{"compound": "CsCl-type YCu", "system": "(110) surface plane", "method": "r2SCAN", "work function [eV]": 3.26}
{"compound": "α2-Au3Zn", "method": "PBE", "net magnetic moment [μB per atom]": 0.00}